{"formula": "NbS", "sg": "P3m1", "case": "Co substituting for Nb, 1 in 18", "xc": "HSE", "substitution energy [eV]": 1.34}
{"formula": "tetragonal ordered AgAl0.5Ga0.5Te2", "sg": "I-4", "case": "germanium atom occupying an aluminum lattice site, 1 out of 4", "xc": "WC", "remark": "doubtful: it includes the strain energy of another functional's geometry", "substitution energy [eV]": 1.51}
{"formula": "NaAg2AlF6", "sg": "R-3", "case": "Pb substituting for Na, 1 in 4", "xc": "r²SCAN", "substitution energy [eV]": 3.56}
{"formula": "VPd4Ni3Ge4", "sg": "P-4m2", "case": "Al substituting for Ni (site 3 of 3), 1 in 12", "xc": "GGA-PBEsol", "substitution energy [eV]": 1.07}
{"formula": "tetragonal Sr3TiO5", "sg": "I4/mcm", "case": "rubidium atom occupying a strontium lattice site (10-fold site), 1 out of 12", "xc": "r²SCAN", "substitution energy [eV]": 3.72}
{"formula": "cubic Rb2CaCdF6", "sg": "Fm-3m", "case": "indium atom occupying a cadmium lattice site, 1 out of 4", "xc": "DFT-LDA", "remark": "doubtful: it includes the strain energy of another functional's geometry", "substitution energy [eV]": 0.60}
{"formula": "A15 V3Co", "case": "iridium atom occupying a vanadium lattice site, 1 out of 24", "xc": "TM", "remark": "doubtful: it includes the strain energy of another functional's geometry", "substitution energy [eV]": -0.54}
{"formula": "orthorhombic Ti3Pt2Zn", "sg": "Pmma", "case": "vanadium atom occupying a titanium lattice site (next to 4 Pt, 4 Ti and 4 Zn), 1 out of 12", "xc": "HSE", "remark": "doubtful", "substitution energy [eV]": 0.19}
{"formula": "Cu3Au-type Pd3Sn", "case": "arsenic atom occupying a tin lattice site, 1 out of 8", "xc": "r²SCAN", "remark": "doubtful", "substitution energy [eV]": 1.33}
{"formula": "pseudobrookite magnesium dititanate", "case": "cobalt atom occupying a titanium lattice site, 1 out of 12", "xc": "r²SCAN", "substitution energy [eV]": 8.17}
{"formula": "tetragonal Ba5Bi2OTe", "sg": "P4/mmm", "case": "phosphorus atom occupying a tellurium lattice site, 1 out of 4", "xc": "r2SCAN+SOC", "remark": "doubtful: it includes the strain energy of another functional's geometry", "substitution energy [eV]": 1.71}
{"formula": "rhombohedral double perovskite Ba2BiTaO6", "case": "zirconium atom occupying a bismuth lattice site, 1 out of 4", "xc": "OFR2", "remark": "doubtful: it includes the strain energy of another functional's geometry", "substitution energy [eV]": -4.96}
{"formula": "CrAg3S4", "sg": "I-42m", "case": "As substituting for S, 1 in 16", "xc": "vdW-DF-C09", "remark": "doubtful: it includes the strain energy of another functional's geometry", "substitution energy [eV]": 1.73}
{"formula": "triclinic ScSbSe2Te", "sg": "P1", "case": "magnesium atom occupying an antimony lattice site (next to 6 Se), 1 out of 6", "xc": "HSE06+D3(BJ)", "substitution energy [eV]": -1.92}
{"formula": "Cu2GeSe3", "sg": "P31m", "case": "Si substituting for Ge, 1 in 6", "xc": "r²SCAN", "substitution energy [eV]": -0.39}
{"formula": "trigonal MgLa3Al2", "sg": "P-3m1", "case": "strontium atom occupying a lanthanum lattice site (next to 4 Al and 4 Mg), 1 out of 18", "xc": "GGA-PBEsol", "substitution energy [eV]": 0.47}